At the HSE06-D3(BJ)//r2SCAN+rVV10 level, the reaction O-H* + MoF6 → O-MoF5* + HF at a full inhibitor layer of ethanol (bound by EtOH + OH* → C2H5O* + H2O; 3.4 per nm²), less one molecule per cell, on amorphous SiO2 with 4.1 OH/nm² (1.45 nm² periodic slab model) (remark: not checked against measurements; one patch of a glass that a learned potential made; the slab has a lower form) shows a TS energy relative to separated reactants of 0.35 eV, an ETS − EIS, with the adsorbed state as initial state (IS) of 0.72 eV, an energy of the adsorbed products relative to the separated reactants of 0.22 eV and a ΔE_rxn (separated reactants → separated products) of -0.15 eV.

According to optB88-vdW//r2SCAN+rVV10, the reaction AlEt3 → AlEt2* + Et* (AlEt3 = triethylaluminium) at a full inhibitor layer of (dimethylamino)trimethylsilane (bound by SiMe3(NMe2) → SiC5H14N* + ½ H2; 2.0 per nm²) on clean tungsten (110) surface (1.48 nm² periodic slab model) (remark: not checked against measurements; the top may be a constrained point on the way into the layer) has a TS energy relative to separated reactants of -0.05 eV and a transition-state energy difference between the inhibited and uninhibited surfaces (inhibited − uninhibited, each at its best site) of 2.11 eV.

According to HSE06-D3(BJ)//r2SCAN+rVV10, the reaction [C5H7O2]* + Ru(EtCp)(dmpd) → dmpd* + [C5H7O2]Ru(EtCp) (Ru(EtCp)(dmpd) = (2,4-dimethylpentadienyl)(ethylcyclopentadienyl)ruthenium) at a full inhibitor layer of acetylacetone (enol) (bound by Hacac + NH2* → C5H7O2* + NH3; 3.4 per nm²), less one molecule per cell, on a-Si3N4 slab terminated by NH2 (4.3 nm⁻²) and NH (4.3 nm⁻²) (1.16 nm² periodic slab model) (remark: not checked against measurements; from a constrained structure, not a true saddle; its edge-sharing tetrahedra may be unusually reactive; one patch of a glass that a learned potential made; the slab has a lower form) has a TS energy relative to separated reactants of 6.46 eV.

According to r2SCAN+rVV10, the reaction Ru(tmm)(CO)3 → Ru(tmm)(CO)2* + CO* (Ru(tmm)(CO)3 = tricarbonyl(trimethylenemethane)ruthenium) at a full inhibitor layer of thiophene (bound by thiophene → C4H4S*; 2.5 per nm²) on bare Ru(0001) (1.57 nm² cell) (remark: not checked against measurements; an unconfirmed saddle) has a TS energy relative to separated reactants of -0.27 eV, an ETS − EIS, with the adsorbed state as initial state (IS) of 0.59 eV and a transition-state energy difference between the inhibited and uninhibited surfaces (inhibited − uninhibited, each at its best site) of 3.66 eV.

According to HSE06-D3(BJ)//r2SCAN+rVV10, the reaction [C4H4N]* + MoO2Cl2 → Cl* + [C4H4N]MoO2Cl at a full inhibitor layer of pyrrole (bound by pyrrole + OH* → C4H4N* + H2O; 2.7 per nm²) on amorphous Al2O3 with 7.2 OH/nm² (1.11 nm² periodic slab model) (remark: not checked against measurements; one patch of a glass that a learned potential made; the slab has a lower form) has a TS energy relative to separated reactants of 0.21 eV, an ETS − EIS, with the adsorbed state as initial state (IS) of 1.25 eV and a ΔE_rxn (separated reactants → separated products) of 0.34 eV.

According to ωB97M-V//r2SCAN+rVV10, the reaction O-[C5H13O2Si]* + Ru(EtCp)2 → O-Ru(EtCp)* + [C5H13O2Si]EtCp* (Ru(EtCp)2 = bis(ethylcyclopentadienyl)ruthenium) at a full inhibitor layer of trimethoxy(propyl)silane (bound by Si(nPr)(OMe)3 + H* → SiC5H13O2* + CH4O; 2.3 per nm²), less one molecule per cell, on hydroxylated monoclinic ZrO2(-111), with 4.5 bridging OH per nm² (1.33 nm² cell) (remark: not checked against measurements) has a TS energy relative to separated reactants of 2.90 eV, an ETS − EIS, with the adsorbed state as initial state (IS) of 4.29 eV and an energy of the adsorbed products relative to the separated reactants of 2.81 eV.

According to rev-vdW-DF2//r2SCAN+rVV10, the reaction O-H* + HfCp2Me2 → O-Hf(C5H5)2Me* + CH4 (HfCp2Me2 = bis(cyclopentadienyl)dimethylhafnium) at a full inhibitor layer of aniline (bound by aniline + OH* → C6H6N* + H2O; 4.2 per nm²), less one molecule per cell, on amorphous HfO2 with 6.7 OH per nm² (1.19 nm² cell) (remark: not checked against measurements; one patch of a glass that a learned potential made) has a TS energy relative to separated reactants of 1.41 eV, an ETS − EIS, with the adsorbed state as initial state (IS) of 2.08 eV and a transition-state energy difference between the inhibited and uninhibited surfaces (inhibited − uninhibited, each at its best site) of 1.68 eV.

According to optB88-vdW//r2SCAN+rVV10, the reaction [C6H6N]* + Zr(NMe2)4 → NMe2* + [C6H6N]Zr(NMe2)3 (Zr(NMe2)4 = tetrakis(dimethylamido)zirconium) at a full inhibitor layer of aniline (bound by aniline → C6H6N* + ½ H2; 4.5 per nm²) on pristine TiN(100) (1.78 nm² periodic slab model) (remark: not checked against measurements; from a constrained structure, not a true saddle) has a TS energy relative to separated reactants of 3.42 eV.